Computed values

PBEsol + Kubo-Greenwood predicts that randomly placed Al atoms on Zr sites in Zr4Al3 (P6/mmm) (6.2 per 100 lattice sites, or 11% of the Zr sites, atoms at rest, averaged over directions) has a ρ_res of 106 μΩ·cm and a ρ_res/c (c = defect concentration) of 17 μΩ cm per % of sites.
DFT (PBEsol) predicts that aluminum incorporated on the scandium sublattice complexed with a scandium monovacancy (AlSc–VSc) in bixbyite Sc2O3 (at the global minimum of its migration energy profile) (remark: a rival form or path lies close; the pair may not be bound; not checked against measurements) has a lowest principal value of the force dipole tensor at defect charge q = -3, Fermi level at the top of the valence band (positive when it dilates the crystal) of 0.4 eV, a second-largest principal value of the elastic dipole tensor P_ij at q = -3 with the Fermi level at the valence band edge (positive sign for expansion) of 1.6 eV and a largest elastic dipole eigenvalue at charge -3, Fermi energy at the valence-band maximum (positive if the lattice expands) of 6.5 eV.
HSE06 hybrid DFT gives hafnium incorporated on the aluminum sublattice complexed with yttrium incorporated on the aluminum sublattice (HfAl–YAl) in wurtzite AlN (charge 0, spin 1/2, about C1 symmetry, nucleus: Al with 4 N at 1.88 to 1.89 Å, 5.31 Å from the atom with the most spin) an aluminum-27 nuclear quadrupole coupling eQV_zz/h of 1.75 MHz, an EFG asymmetry parameter η of 0.55, an integrated spin magnetization in the atom's Voronoi volume of 0.006 electrons, a PAW-sphere s spin population of the atom of 0.002 electrons and a site-projected net spin of p character (PAW sphere) of 0.002 electrons.
ωB97M-V/SMD//B3LYP-D4 gives Al–P bond scission in Al(OH)2(H2O)-PH2, a molecular model of AlP, via acidic hydrolysis with H3O⁺ in water (3 additional explicit water molecules, 1 M etchant, hydrolysis) (remark: this method missed its lab check; the change with temperature is unreliable; the metal has fewer neighbors than in many solids, so may react far more easily than its film; the metal may hold too few waters; ωB97M-V's barriers on metals are below measured ones) a Δ‡G at 80 °C (greatest increase from the reactants or any preceding local minimum) of 45.2 kJ mol⁻¹, a log10 of the Eyring rate constant per bond (s⁻¹) at 80 °C and 1 M etchant of 6.2, a Δ‡G at 160 °C (greatest increase from the reactants or any preceding local minimum) of 62.4 kJ mol⁻¹ and a log10 of the Eyring rate constant per bond (s⁻¹) at 160 °C and 1 M etchant of 5.4.
DD-PBE0 on HSE06 geometries predicts that F on O's site next to Hf on Si's site in alpha-quartz SiO2 (P3221) (charge 0, spin 1/2, about C1 symmetry, nucleus: Si with 3 O at 1.61 to 1.62 Å, with the most spin) (remark: this charge is never the stable one) has an integrated spin magnetization in the atom's Voronoi volume of 0.484 electrons.
r2SCAN ΔSCF predicts that a Ga atom (neighbours O at 1.81, 1.82 and 1.85 Å; H at 1.64 Å; nearest metal Zn at 2.90 Å; 1.64 Å from the defect) at an O vacancy holding two H (charge 0; as two H on metals; the missing O was bonded to 1 Ga and 3 Zn; nearest metals Ga at 1.6 Å, Zn at 2.1 Å, Zn at 2.2 Å, Zn at 3.0 Å and Zn at 3.5 Å) in amorphous Ga-Zn-O with Ga:Zn = 1:5 (remark: not checked against measurements; a learned potential made the glass; includes a lasting rearrangement of the glass) has a Ga 2p core-level binding energy shift relative to the Ga average in the defect-free film of -0.05 eV.
HSE06 hybrid DFT predicts that Pd on Ti's site in tetragonal BaTiO3 (P4mm) (remark: the perfect host is probably unstable at 0 K; less sure for a partly filled d or f shell; a charge may not be stable; the host's gap is unsure) has an ε(0/−) − E_v of 1.55 eV, an E_c − ε(0/−) of 1.80 eV, an ε(−/2−) − E_v of 1.71 eV and an E_c − ε(−/2−) of 1.64 eV.
PBEsol on rescaled r2SCAN geometries gives an isolated 5.08 nm thick (100) slab of TiN (Fm-3m) (24-atomic-layer film with current flowing along [001] at 300 K) (remark: not checked against measurements) a Sharvin conductance per unit width with E_F shifted by -0.2 eV of 68.0 G₀/nm, a Sharvin conductance per unit width with E_F shifted by -0.1 eV of 70.7 G₀/nm, a Sharvin conductance per unit width with E_F shifted by +0.1 eV of 74.4 G₀/nm and a Sharvin conductance per unit width with E_F shifted by +0.2 eV of 77.3 G₀/nm.